DFT results

| Compound | Case | Method | Remark | Result |
|---|---|---|---|---|
| the aqueous cleavage of the Si-O bond of SiF3-OSi(OH)3 (a cluster model of SiO2) by acid hydrolysis with H3O⁺ | 2 further explicit waters, etchant at 1 mol/L, associative path | ωB97M-V/C-PCM//B3LYP-D4 | this method missed its lab check; probably too high, as the hydronium must stay beside the bond | G(INT4, adduct) − G(separated reactants) at 25 °C 64.0 kJ mol⁻¹; relative free energy ΔG of the Si–O bond-breaking transition state TS5 at 25 °C (separated reactants taken as zero) 73.4 kJ mol⁻¹; Gibbs free energy change from the separated reactants to the product complex at 25 °C 47.8 kJ mol⁻¹ |
| the reaction BCl2* → BCl* + Cl* on Rh(100) | - | rev-vdW-DF2 | not checked against measurements | energy of reaction with all species adsorbed separately -1.22 eV |
| bare (110) surface of rutile TiO2 | C atom (in C2H5Zn; bonded to 2 H, C and Zn) of the adsorbed product of the step ZnEt2 → ZnEt* + Et*, 0.87 nm⁻² coverage | PBEsol ΔSCF on r²SCAN+rVV10 geometries | its lab check passed, but had no case like this; the product may have lower forms | EB(C 1s) (adsorbate-free surface E_vac = 0, calibrated to one experimental line) 289.56 eV |
| amorphous InGaZnO4 (cooled at 270 K/ps) | Zn atom (with a share of the trapped electrons; neighbours O at 1.91 and 1.93 Å; nearest metal In at 2.61 Å; 1.48 Å from the defect) at an O vacancy with one H 3.6 Å away (charge -1; as H on metal; the missing O was bonded to 2 In and 1 Ga; the metals nearest to the vacant site are Zn at 1.5 Å, In at 1.9 Å, Zn at 2.1 Å, Zn at 2.6 Å and Ga at 3.0 Å) | LAK ΔSCF on r²SCAN geometries | not checked against measurements; a learned potential made the glass; metals trap two of the electrons, and in HSE06 such forms are almost never as stable as charge +1; includes a lasting rearrangement of the glass; without the cell's charged background, about 0.2 eV higher per unit of positive charge | XPS chemical shift ΔEb of the Zn 2p level relative to its mean in the defect-free film 0.35 eV |